CdB2HfO6 (R-3, rhombohedral), under 6 GPa pressure | SevenNet-0 (machine-learned potential) | volume 10.7 A^3/atom
Si5Ge3 (P-43m, cubic), under 1.5 GPa pressure | PBEsol | volume 20.6 A^3/atom